## Cu in Fm3̄m, cubic, pair of substitutional Ag and Cl atoms on the Cu sublattice, 108-site supercell, 2.82 Å apart, on lattice sites 2.53 Å apart, sharing no host neighbours
RPBE on rescaled r2SCAN geometries results
remark: the same calculation in r2SCAN missed its lab check on indium's pairs in Cu and Ag
binding energy (positive for attraction): 0.093 eV